Ti2WAgAl8 (space group P4mm), Ge substituting for Al (next to 8 Al and 4 W), 1 in 16
functional: r2SCAN
remark: doubtful: the cells may be in different spin or electronic states, so their differences needn't come from the stated change
energy of substitution: 1.03 eV

beta-beryllia, point defect Rh_Be, 1 in 16
functional: PET-OMat-S (machine-learned potential)
energy of substitution: 8.89 eV

In2Ga5As2Sb5 (space group Imm2), Se substituting for As, 1 in 4
functional: r2SCAN+D3(BJ)
remark: doubtful: it includes the strain energy of another functional's geometry
energy of substitution: 0.12 eV

Mg₅In (space group C2/m, monoclinic), point defect Al_Mg (site 3 of 3), 1 in 45
functional: PET-MAD-S 1.6 (machine-learned potential)
energy of substitution: 0.18 eV

In₄Au₃SnBi (space group P3m1, trigonal), point defect Ga_In (site 4 of 4), 1 in 16
functional: HSE06
energy of substitution: 0.22 eV

KTlCl2 (space group P4/mmm), Rb substituting for K, 1 in 8
functional: r2SCAN
energy of substitution: -0.03 eV

Pd₃In₂S₂ (space group R-3m, rhombohedral), point defect Se_S, 1 in 8
functional: PBEsol
energy of substitution: 0.17 eV

LaCuO₃ (space group Ama2, orthorhombic), point defect Hf_La, 1 in 6
functional: MACE-MPA-0 (machine-learned potential)
energy of substitution: -0.95 eV

K₂CaMgAs₂ (space group P-4m2, tetragonal), point defect Se_As, 1 in 8
functional: MACE-MPA-0 (machine-learned potential)
energy of substitution: -0.98 eV

TaWMo₁₄ (space group P4/mmm, tetragonal), point defect Hf_Mo (site 3 of 5), 1 in 28
functional: r2SCAN+SOC
remark: doubtful: it includes the strain energy of another functional's geometry
energy of substitution: -0.40 eV

Y₂Zn₂In (space group P4/mbm, tetragonal), point defect La_Y, 1 in 12
functional: HSE06
energy of substitution: 0.31 eV

Au₂In₃Sb (space group P-4m2, tetragonal), point defect Ga_Au, 1 in 8
functional: HSE06
energy of substitution: 0.89 eV